Computed values

Q: What does LAK on r2SCAN geometries give for a Ga atom (bonded to 4 O; 3.49 Å from the defect) at an O vacancy (charge +2; the missing O was bonded to 1 In, 1 Ga and 2 Zn; nearest metals Zn at 2.2 Å, Zn at 2.4 Å, Ga at 2.5 Å, In at 2.6 Å and Ga at 3.5 Å) in amorphous-phase InGaZnO<sub>4</sub> (remark: such values missed their lab check; a learned potential made the glass)?
A: The ⁷¹Ga quadrupolar coupling constant C_Q is -16.1 MHz.

Task: estimate the HSE06 result for Mn at the La position in hexagonal lanthanum sesquioxide (charge -1, spin 5/2, about C3v symmetry, nucleus: O with 1 Mn at 2.15 Å and 3 La at 2.33 Å, 2.15 Å from the atom with the most spin).
Answer: ¹⁷O Fermi contact term -7.42 MHz, ¹⁷O dipolar hyperfine coupling T (A∥ = a<sub>iso</sub> + 2T) -1.16 MHz, electric quadrupole interaction constant eQV_zz/h of O-17 -1.72 MHz, asymmetry parameter η 0.00, spin-up minus spin-down electron count in the atom's Voronoi cell 0.072 electrons and integrated s spin density inside the atomic PAW sphere 0.004 electrons

Q: What does r2SCAN give for Pd at the coincidence interface of Mo(110) with β-Si3N4(0001) (substituting for Mo 1.2 Å from the interface plane, one solute atom per 1.05 nm², matched at 15:2 surface cells, rotated by 19.5°, Si3N4 strained by 3.6% and 1.5%) (remark: not checked against measurements; an idealized interface, with no sites tried inside the Si3N4)?
A: The E<sub>seg</sub> relative to a substitutional site in bulk Mo (negative if bound) is -1.78 eV.

Task: estimate the RPBE//r2SCAN+rVV10 result for the reaction H(g) → H(surface) on H-covered Mo(100) at a coverage of 1.3 H atoms/nm², starting from the clean surface (0.79 nm² cell) (remark: r2SCAN+rVV10 missed its lab check; r2SCAN+rVV10's magnetism here may be an artefact).
Answer: average ΔE of reaction over the coverage range from zero to the present coverage -2.92 eV

Task: estimate the G0W0@ωB97X-D3(BJ)//ωB97X-D3(BJ) result for gaseous AlH(OH)2 (name: hydridodihydroxoaluminium) (remark: not checked against measurements).
Answer: binding energy of occupied level 8 counted down from the HOMO, degenerate levels counted once 30.8 eV

Q: What does r2SCAN+rVV10 give for the etch step (*As)2(*AsCl)GaCl → the surface without it + GaCl(g) (GaCl leaving; once the site has reacted with 1 Cl2) on clean GaAs(110) (1.35 nm² cell) (remark: a structure isn't fully relaxed; it's only for a move to another site; the saddle may be that of another motion; charges from the smooth valence density)?
A: The partial charge (Bader) on the reacting gallium at the transition state is 0.76 e.

Q: What does r2SCAN on HSE06 geometries give for the Al vacancy next to N at the O position in θ-aluminum(III) oxide [C2/m, monoclinic] (charge -1, spin 1/2, on the Al site with 4 O at a mean 1.77 Å and the O site with 3 Al at a mean 1.79 Å, about C1 symmetry, nucleus: O with 3 Al at 1.76 to 1.89 Å, 3.12 Å from the atom with the most spin) (remark: this charge is never the stable one; in a test radical the isotropic part was over 25% off the all-electron value)?
A: The ¹⁷O Fermi contact term is -5.17 MHz and the ¹⁷O dipolar hyperfine coupling T (A∥ = a<sub>iso</sub> + 2T) is -2.91 MHz.

Task: estimate the r2SCAN+rVV10//rev-vdW-DF2 result for HCOOH* → HCOO* + H* on Ru(10-15) precovered with 5.9 C<sub>2</sub>H<sub>5</sub>/nm² (1.35 nm² cell) (remark: the same calculation in rev-vdW-DF2 missed its lab check on clean surfaces' barriers; the layer rearranges into a lower form than its reference; the layer rearranges into a higher form than its reference, and a lower one may exist; the layer has a lower arrangement that the search missed; the search may have missed a lower arrangement of the layer).
Answer: reverse barrier height, E<sub>b</sub>,rev, from products at infinite separation on the surface 1.63 eV